Simulation summary

Compound  Symmetry  Theory  Remark  Result
C10H10N2O3  P2_1, no. 4  r2SCAN + SOC  -  valence-band spin splitting 0.00 meV; conduction-band spin splitting 0.00 meV
CaPd4As3  P4/mmm, no. 123  r2SCAN meta-GGA  -  n(Pd 4d) per atom summed over filled states 9.3; occupied Pd 4d band center relative to the Fermi level -3.33 eV; n(As 4s) per atom summed over filled states 1.6; occupied As 4s band center relative to the Fermi level -11.90 eV; n(As 4p) per atom summed over filled states 3.7; occupied As 4p band center relative to the Fermi level -4.36 eV
Na2ZrTeSe2  C2/m, no. 12  r2SCAN+rVV10  -  mean atomic volume 26 Å3/atom
YNiPdIn  F-43m, no. 216  r2SCAN meta-GGA  -  ΔHf -0.6 eV atom⁻¹
Ba3Ga2Ge4O14  P321  HSE06 hybrid DFT  -  calculated minimum vertical gap between the valence and conduction bands 4.37 eV; calculated SOC-corrected band gap 4.27 eV
Mg30MnFeO32  P4/mmm, no. 123  r2SCAN+U  -  valence-band separation Ev1 − Ev2 within the VBM spin channel 0.26 eV; energy offset to the valence-band maximum of the other spin channel 0.98 eV
Ca3PtZn2  Pnma, no. 62  r2SCAN meta-GGA  -  Ca 3d contribution to N(EF) in states per eV per Ca atom 0.53; Pt 5d contribution to N(EF) in states per eV per Pt atom 0.17; Zn 3d contribution to N(EF) in states per eV per Zn atom 0.007
PrAs (praseodymium monoarsenide)  P4/mmm, no. 123  r2SCAN+rVV10  -  bare Drude plasma energy 3.84 eV; unscreened plasma energy (minimum over polarisation directions) 2.61 eV; lowest bulk plasmon energy 10.62 eV; solar-weighted absorptance of an optically thick sample 50 %; T_vis of a 10 nm film 28 %; spectral extent of optical hyperbolicity 0.33 eV
Ni2Pd4Cu3  C2/m, no. 12  r2SCAN meta-GGA  -  saturation magnetic polarisation Js 0.20 T; spin polarization of the density of states at the Fermi level -52 %
CaYCuS3  P2_1/m, no. 11  r2SCAN shifted to the HSE06 gap  -  refractive index at 589 nm for light polarized at 34° to a 2.52; b-axis refractive index at 589 nm 2.60; n (λ = 589 nm, E at 46° to c) 2.64
Cu3MgCr8Se16  R3m, no. 160  r2SCAN meta-GGA  -  G 27.0 GPa; E-modulus 72.6 GPa; lateral contraction ratio ν 0.34; calculated density 5.49 g/cc; bulk modulus under hydrostatic loading 77.2 GPa; universal anisotropy index (5G_V/GR + KV/KR − 6) 0.02
ZrCoCu  Cmcm, no. 63  r2SCAN meta-GGA  metallic, and in good metals electrons carry most of the heat  B/G 2.86; longitudinal wave velocity 5.43 km s⁻¹; transverse elastic wave velocity vt 2.65 km s⁻¹; vm 2.98 km s⁻¹; characteristic Debye temperature Θ 364 K; minimum lattice thermal conductivity 1.0 W/(m K)